DFT (PBEsol) run on TiRu2MoN4 (space group P-3m1) finished: N(E) within ~0.2 eV of E_F = 0.783 states/eV per atom
OFR2 run on Hf4Ru3Zn (space group P4/mmm), under 8 GPa finished: N(E) within ~0.2 eV of E_F = 0.239 states/eV per atom
r2SCAN meta-GGA run on Pd2NiSi4 (space group C2/m), uniaxial strain ∥ [100]: -1.6% finished: N(E) within ~0.2 eV of E_F = 0.324 states/eV per atom, strain-induced change in total energy = 1.157 meV/atom, uniaxial stress (tension positive) = -1.646 GPa
DFT (PBEsol) run on Ti2ZnN MAX phase, shear strain of +3.38% between the [0001] and [11-20] directions finished: N(E) within ~0.2 eV of E_F = 0.543 states/eV per atom, strain-induced change in total energy = 4.029 meV/atom, shear stress = 2.916 GPa
DFT (PBEsol) run on europic fluoride (space group P63/m) finished: N(E) within ~0.2 eV of E_F = 2.344 states/eV per atom, spin polarization near the Fermi level = 100 %, maximum spin magnetic moment on a single atom = 5.918 Bohr magnetons
PBEsol+SOC run on Rb3OsS4 (space group I4/mmm) finished: N(E) within ~0.2 eV of E_F = 0.737 states/eV per atom, maximum spin magnetic moment on a single atom = 0.207 Bohr magnetons, highest atom-resolved orbital moment m_L in absolute value = 0.027 Bohr magnetons
MS-PBEl run on RuCo2CuAl4 (space group I4/mmm), (001) biaxial strain, ε = -1.5% finished: N(E) within ~0.2 eV of E_F = 0.257 states/eV per atom
vdW-DF-C09 run on LaSc2Si4 (space group Immm), (001) biaxial strain, ε = -1.5% finished: N(E) within ~0.2 eV of E_F = 0.436 states/eV per atom
WC run on Sr3SiO (space group Pm-3m), keeping the Ca3SiO lattice finished: N(E) within ~0.2 eV of E_F = 0.042 states/eV per atom
DFT-LDA run on Ag3Cu3Sn2 (space group R3m) finished: N(E) within ~0.2 eV of E_F = 0.227 states/eV per atom
r2SCAN+rVV10 run on WZrSe4 (space group Cmm2) finished: N(E) within ~0.2 eV of E_F = 0.440 states/eV per atom
HSE06 hybrid DFT run on Rh (space group Fm-3m), -1% biaxial strain in the (110) plane finished: N(E) within ~0.2 eV of E_F = 0.865 states/eV per atom, average Fermi velocity = 8.211 10⁵ m/s, strain-induced change in total energy = 5.094 meV/atom, ⟨σ_∥⟩ (tension positive) = -6.179 GPa
r2SCAN meta-GGA run on PdCoNiAuIn6 (space group Pm), under biaxial strain of +3% in the (001) plane, other dimensions fixed finished: N(E) within ~0.2 eV of E_F = 0.351 states/eV per atom, ⟨σ_∥⟩ (tension positive) = 6.019 GPa
MS2 run on NbCo3Ge2 (space group P4/mmm) finished: N(E) within ~0.2 eV of E_F = 0.624 states/eV per atom, spin polarization near the Fermi level = 11.71 %, maximum spin magnetic moment on a single atom = 0.793 Bohr magnetons
HSE12s run on WCu7 (space group Fm-3m) finished: N(E) within ~0.2 eV of E_F = 0.775 states/eV per atom
WC run on TaMoRu3Co3 (space group P-4m2) finished: N(E) within ~0.2 eV of E_F = 0.936 states/eV per atom